First-principles data

We ran PET-OMAD-S (machine-learned potential) on rhombohedral LaCsSe2 (space group R-3m) and found that its lowest optical-branch frequency at the BZ center (negative for an imaginary mode) is 53.89 1/cm, its Tr(κL)/3 at 300 K is 1.628 W/(m K), its lattice contribution to the thermal conductivity normal to the c axis at 300 K is 1.653 W/(m K), its lattice contribution to the c-axis thermal conductivity at 300 K is 1.578 W/(m K) and its mean κ_lat of the monoisotopic crystal at T = 300 K is 1.633 W/(m K). We ran r2SCAN meta-GGA on orthorhombic CdPb3STe3 (space group Amm2) (remark: doubtful) and found that its Tr(κL)/3 at 300 K is 0.841 W/(m K) and its mean κ_lat of the monoisotopic crystal at T = 300 K is 0.845 W/(m K).